First-principles data

Compound, Symmetry, System, measured, Method, Remark, Result
Nb₈In₇KF₄₈, R3̄, -, -, HSE06 hybrid DFT, -, calculated band gap 3.81 eV
MoZrN, P4/nmm, dilute V dopant, -, DFT (PBEsol), -, heat of solution of V -0.48 eV; heat of solution of V at saturation 0.40 eV; change of volume by one atom of V -6.1 Å³
Ni₄₈Ba₄B₂₄S, Cm, non-spin-polarized, -, r2SCAN meta-GGA, -, density 7.53 g/cm³; cohesive energy 5.28 eV/atom; states at Fermi level 0.455 per eV per atom
In₂SrP₂, P6₃/mmc, -, -, r2SCAN+rVV10, -, energy of formation -0.78 eV per atom
coloradoite (mercuric telluride), -, -, bulk modulus 43 GPa (zincblende), r2SCAN meta-GGA, -, bulk modulus 40 GPa
MgCdZn2Te4, I-42m, -, -, r2SCAN+rVV10, -, density 5.22 g/cm³; energy above competing phases 17 meV/atom; cohesive energy 2.70 eV/atom
Ge2As2Te5, P-3m1, -, -, rev-vdW-DF2, -, net moment 0.00 μB per atom
CdSnSbAs, I212121, -, -, r2SCAN+rVV10, -, shear modulus 22 GPa; Young's modulus 57 GPa
Li2SnF6, P42/mnm, -, -, "derived from HSE06, and from the study of self-trapping (r2SCAN, with the carrier's self-interaction removed), with any spin-orbit correction", -, "calculated band gap, with any spin-orbit shift, less the depth of the self-trapped electron's level 4.25 eV"
IrSc₃C₄ (110), C2/m, -, -, r2SCAN meta-GGA, -, work function 3.60 eV
WTa₁₈Ge₁₁, C2, -, -, r2SCAN meta-GGA, -, energy of formation -0.25 eV per atom
NbKTeO₆, P3̄1c, -, -, r2SCAN meta-GGA, -, bulk modulus 55 GPa
Ti₆ON₂ (21̄1̄2), P3̄1m, -, -, r2SCAN meta-GGA, -, surface energy 2.33 J/m²
Al₂₄Ga₇TlN₃₂, Cm, -, -, r2SCANh, -, net moment 0.00 μB per atom
Fe7Sc(PO4)8, P1, -, -, r2SCAN+U, the magnetic order is undecided, largest atomic moment 3.86 μB; magnetisation 0.08 T; lead of parallel spins over the best other order -15 meV per magnetic atom
MgZrB₂O₆ (011̄2), R3̄, -, -, band alignment in G0W0 (on r2SCAN's bands), about 0.7 eV less on a face of like energy, ionisation energy by G0W0 9.84 eV; electron affinity by G0W0 at the most stable face 2.59 eV
TlSb15Br48, Cm, (010) surface, -, r2SCAN+rVV10, -, surface energy 0.20 J/m²
Ni₂TbSb₂, P4/nmm, -, -, r2SCAN meta-GGA, 4f levels left out, calculated band gap 0.00 eV
Sn₂Ni₂NbSc (001), I4̄2d, non-spin-polarized, -, r2SCAN meta-GGA, -, surface energy 1.98 J/m²
wadsleyite (Mg2SiO4), Imma, interstitial Li, -, r2SCAN meta-GGA, may include the filling of a band, binding energy of one added Li atom -2.83 eV; voltage for one added Li atom -2.83 V
10H-zinc sulphide, -, -, ZnS (phase not stated): electronic permittivity 5, r2SCAN meta-GGA, -, electronic permittivity by r2SCAN 5.42
CuTi₃O, Cmcm, -, -, r2SCAN+rVV10, -, volume 12.9 Å³ per atom
RuNiS₄ (100), P2₁/c, -, -, r2SCAN meta-GGA, -, surface energy 0.84 J/m²
L10 NiPt, P4/mmm, (201) surface, -, r2SCAN meta-GGA, -, work function 4.76 eV